{"formula": "sulvanite-type Cu3TaSe4", "sg": "P-43m", "xc": "DFT (r2SCAN)", "ρ [g/cm³]": 6.27, "formation energy ΔEcp relative to the most competing phases [meV per atom]": -90, "cohesive energy [eV atom⁻¹]": 4.32}
{"formula": "PbPt2La2", "sg": "P4/mbm", "xc": "DFT (r2SCAN)", "ρ [g/cm³]": 11.50, "formation energy ΔEcp relative to the most competing phases [meV per atom]": -36, "cohesive energy [eV atom⁻¹]": 5.56, "Fermi-level density of states [per eV per atom]": 0.46}
{"formula": "perovskite MnTbO3", "xc": "DFT (r2SCAN)", "ρ [g/cm³]": 7.65, "formation energy ΔEcp relative to the most competing phases [meV per atom]": -39}
{"formula": "Be4Ni3Mn", "sg": "R-3m", "xc": "r2SCAN+rVV10", "ρ [g/cm³]": 6.13, "formation energy ΔEcp relative to the most competing phases [meV per atom]": 31, "cohesive energy [eV atom⁻¹]": 4.58, "Fermi-level density of states [per eV per atom]": 0.45}
{"formula": "rhombohedral perovskite TiHgO3", "sg": "R3c", "xc": "DFT (r2SCAN)", "ρ [g/cm³]": 8.54, "formation energy ΔEcp relative to the most competing phases [meV per atom]": 72, "cohesive energy [eV atom⁻¹]": 4.80}
{"formula": "alpha-quartz GeO2", "sg": "P3121", "xc": "r2SCAN+D4", "ρ [g/cm³]": 4.35, "measured": "density = 4.2797 g/cm³ (α-quartz type, 299 K, X-ray density)"}
{"formula": "ScCuSrSe3", "sg": "Cmcm", "xc": "r2SCAN+rVV10", "ρ [g/cm³]": 5.36, "formation energy ΔEcp relative to the most competing phases [meV per atom]": -33, "cohesive energy [eV atom⁻¹]": 4.77}
{"formula": "Au5K", "sg": "P6/mmm", "xc": "DFT (r2SCAN)", "ρ [g/cm³]": 13.25, "cohesive energy [eV atom⁻¹]": 3.24, "Fermi-level density of states [per eV per atom]": 0.22}
{"formula": "LaPt4B4", "sg": "P42/n", "xc": "DFT (PBE)", "ρ [g/cm³]": 12.68, "formation energy ΔEcp relative to the most competing phases [meV per atom]": 76, "cohesive energy [eV atom⁻¹]": 6.20, "Fermi-level density of states [per eV per atom]": 0.28}
{"formula": "Al3RhO6", "sg": "C2", "xc": "r2SCAN+rVV10", "ρ [g/cm³]": 5.16, "cohesive energy [eV atom⁻¹]": 6.13}
{"formula": "CrKBr2F2", "sg": "C2/c", "xc": "r2SCAN+U", "ρ [g/cm³]": 3.26, "formation energy ΔEcp relative to the most competing phases [meV per atom]": 33}
{"formula": "Lu2O5S", "sg": "P-1", "xc": "DFT (r2SCAN)", "ρ [g/cm³]": 7.89, "formation energy ΔEcp relative to the most competing phases [meV per atom]": 35, "cohesive energy [eV atom⁻¹]": 6.17}
{"formula": "PtBr4", "sg": "C2/c", "xc": "r2SCAN+rVV10", "ρ [g/cm³]": 6.14, "formation energy ΔEcp relative to the most competing phases [meV per atom]": 17, "cohesive energy [eV atom⁻¹]": 2.71, "measured": "PtBr4 (Pbca): cohesive energy = 2.43 eV per atom (heats of formation)"}
{"formula": "LiMnFeO4", "sg": "Imma", "xc": "DFT (PBE)", "ρ [g/cm³]": 4.41, "formation energy ΔEcp relative to the most competing phases [meV per atom]": 32, "cohesive energy [eV atom⁻¹]": 4.94}
{"formula": "MgLi2SiO4", "sg": "I-42m", "xc": "DFT (r2SCAN)", "ρ [g/cm³]": 2.69, "formation energy ΔEcp relative to the most competing phases [meV per atom]": 30, "cohesive energy [eV atom⁻¹]": 5.40}
{"formula": "In6TeO12", "sg": "R-3", "xc": "DFT (r2SCAN)", "ρ [g/cm³]": 7.16, "formation energy ΔEcp relative to the most competing phases [meV per atom]": 4, "cohesive energy [eV atom⁻¹]": 4.39}